CoRh5Pt6 (Immm); r2SCAN; net moment: 0.61 μB/atom
C8H4N4O2Pb (C2221); r2SCAN+rVV10; electron mass (along b): 9.5 m_e; electron mass (along c): 14 m_e; electron mass (along a): 22 m_e
Li4FeTeO6 (C2); r2SCAN+U; sizes of spin moments (with spin-orbit coupling, Fe): 3.45 μB; net spin moment (with spin-orbit coupling): 4.00 μB per formula unit
BaLa2Ta2N6 (I4/mmm); r2SCAN; permittivity at 633 nm (ε1): 9.1; permittivity at 633 nm (ε2): 2.7
Ta2NbCr (P4/mmm); r2SCAN; unscreened plasma energy of free electrons: 6.43 eV; least unscreened plasma energy over polarisations: 4.76 eV; lowest plasmon: 21.70 eV; plasmonic quality −ε1/ε2 at 633 nm: 0.10; sunlight absorbed by an opaque piece: 35 %; daylight through a 10 nm film: 22 %
Cs3KS4 (Immm); r2SCAN; r2SCAN gap without the coupling: 1.68 eV
C4H8ClCuOS (P21/c); r2SCAN+rVV10; hole density of states mass: 17 m_e; effective density of valence states at 300 K: 1.8e+21 per cm³; distance to the next valence band: 0.00 eV
Zr5Sn3Te (P63/mcm); r2SCAN; colour CIELAB (L*): 72; colour CIELAB (a*): 5; colour CIELAB (b*): -1; colour CIELAB (C*): 5
GdPd2O4 (I41/a); r2SCAN; calculated band gap: 0.00 eV
WNi8Ir2 (P-1); r2SCAN; site moments (W): -0.05 μB; site moments (Ir): 0.23 μB
DyCo12B6 (R-3m); r2SCAN; electrons per atom (filled shells, Dy 5d): 2.0; band centre from the Fermi level (filled shells, Dy 5d): -3.03 eV; electrons per atom (filled shells, Co 3d): 7.8; band centre from the Fermi level (filled shells, Co 3d): -2.33 eV; electrons per atom (filled shells, B 2p): 2.7; band centre from the Fermi level (filled shells, B 2p): -4.44 eV
MgCuAl (Fmmm); r2SCAN; reflectance (450 nm): 74 %; reflectance (550 nm): 74 %; reflectance (633 nm): 71 %; reflectance (650 nm): 70 %
MgHgTe2 (R3m); r2SCAN shifted to the HSE06 gap with spin–orbit coupling; refractive index at long wavelengths: 2.86; electronic permittivity: 8.19; refractive index at 589 nm: 2.94; birefringence at long wavelengths: 0.160; birefringence at 589 nm: 0.108; onset of direct absorption at 1 per μm: 0.79 eV
YNb2O5N (P1); r2SCAN with spin–orbit coupling; valence spin splitting: 0.00 meV; conduction spin splitting: 0.00 meV
BaN2F (Pmmn); r2SCAN; interband ε2 (3 eV): 0.02; interband ε2 (5 eV): 0.80
InGa2MoO6 (C2/c); HSE06; calculated least direct gap: 1.90 eV